Computed values

When orthorhombic Ni2AlIn (space group Pmma) is calculated with MACE-MPA-0 (machine-learned potential), the volume is 16.0 Å³/atom.
When orthorhombic Ru3Ni (space group Imm2) is calculated with HSE, the N(E) within ~0.2 eV of E_F is 0.658 states/eV per atom, the average v_F is 5.070 10⁵ m/s, the Hill-averaged shear modulus G_H is 154.3 GPa, the isotropic Young's modulus in the Voigt–Reuss–Hill (VRH) scheme is 399.4 GPa, the Hill-averaged Poisson ratio is 0.294 and the speed of sound (longitudinal, polycrystalline) is 6.666 km/s.